CaIrP [#198] was studied in r2SCAN meta-GGA, where its enthalpy of formation equals -1.1 eV per atom.
Within r2SCAN meta-GGA, VCoB3 [#63] is found to have a magnetization M of 0.0 μ_B/atom.
RuBr2F2 [#65] was studied in r2SCAN+rVV10, where its maximum local magnetic moment equals 1.09 μ_B, its saturation magnetisation μ_0M_s equals 0.00 T and its ferromagnetic stabilization energy relative to the lowest competing magnetic order equals -31 meV per magnetic atom.
Within r2SCAN meta-GGA, kagome CsTi3Bi5 is found to have a magnetization M of 0.0 μ_B/atom.
Mn2O3 [C2/c] was studied in r2SCAN+U+rVV10, where its ferromagnetic stabilization energy relative to the lowest competing magnetic order equals -32 meV per magnetic atom.
Within HSE06 hybrid DFT, Li2Ag2TiS4 [#121] is found to have a calculated E_gap of 2.5 eV.
K2AgH3 [#64] was studied in a fit to the RPA's screening (on r2SCAN's bands), where its reciprocal screening length equals 1.17 Å⁻¹.
Within DFT (PBE), LaAsOS2 [P21/c] is found to have a volume of 23 Å³/atom.
SrTcO3 [#140] was studied in r2SCAN meta-GGA, where its calculated lowest direct bandgap equals 1.26 eV.
Cs2LiGdI6 [#225] was studied in DFT (PBE), where its maximum local magnetic moment equals 6.90 μ_B, its saturation magnetisation μ_0M_s equals 0.00 T and its ferromagnetic stabilization energy relative to the lowest competing magnetic order equals 0.0 meV per magnetic atom.
CsK4Br5 [I4/mmm] was studied in r2SCAN+rVV10, where its calculated lowest direct bandgap equals 4.87 eV.
Experimentally, TiS2 (C6, P-3m1) has an optical gap of 0.7 eV (298 K, Ti1+xS2, x near 0). titanium(IV) sulfide [#72] was studied in HSE06 hybrid DFT, where its calculated E_gap equals 1.9 eV.
Within DFT (PBE), AuScO2 [#194] is found to have an enthalpy of formation of -2.2 eV per atom.
Within r2SCAN meta-GGA, MoAuAl [#91] is found to have a D_calc of 11.18 g cm⁻³, an E_coh per atom of 4.26 eV per atom and a density of states at the Fermi level of 0.48 per eV per atom.
Within r2SCAN+rVV10, Ni3Cr2S6 [P-31m] is found to have a maximum local magnetic moment of 2.60 μ_B, a saturation magnetisation μ_0M_s of 0.00 T and a ferromagnetic stabilization energy relative to the lowest competing magnetic order of -62 meV per magnetic atom.
PtAu2Zn2 [#139] (non-spin-polarized) was studied in r2SCAN meta-GGA, where its volume equals 15 Å³/atom.